{"compound": "ZnAuRuZr", "space_group": "Pmmm", "method": "SevenNet-l3i5 (machine-learned potential)", "remark": "without LO-TO splitting", "top zone-centre optical mode [cm^-1]": 187}
{"compound": "ScYTe", "space_group": "P4/nmm", "method": "PBEsol", "remark": "without LO-TO splitting", "top zone-centre optical mode [cm^-1]": 271}